First-principles data

BeZnS2 (P-4m2) by hybrid DFT (HSE06) (remark: doubtful: it includes the strain energy of another functional's geometry) -> ΔE_mix vs. F-43m BeS and F-43m ZnS 39.67 meV/atom